Crystal & Space group & Case & Method & Result \\
\hline
Fe2Pd8Sb & C2/m & (001) slab, 11.8 Å thick & r2SCAN & average DOS within approximately ±0.2 eV of the Fermi level 0.561 states/eV per atom; spin polarisation near the Fermi level -44.33 %; largest on-site spin moment 3.607 μB \\
PdNiCu & I4mm & - & MACE-MPA-0 (machine-learned potential) & second-order elastic constant C44 97.47 GPa; isotropic Poisson ratio (VRH) 0.321; aggregate compressional wave velocity VP 4.922 km/s; S-wave velocity of the polycrystalline material 2.527 km/s; Debye temperature from elastic constants 359.6 K \\